{"compound": "diamond-cubic Ge", "space_group": "Fd-3m", "system": "P at an interstitial site, charge -1", "method": "r2SCAN meta-GGA", "remark": "rough, as its electronic state depends on the k-points; rough, as an atom is too loosely held to be harmonic; sensitive to a small gap between the defect's levels", "stretching force constant between P and Ge (the 2 nearest Ge) [eV/Å²]": 12.0, "stretching force constant between P and Ge (the 3rd nearest Ge) [eV/Å²]": 1.2, "stretching force constant between P and Ge (the 4th nearest Ge) [eV/Å²]": 1.1, "stretching force constant between P and Ge (the 5th to 6th nearest Ge) [eV/Å²]": 0.5}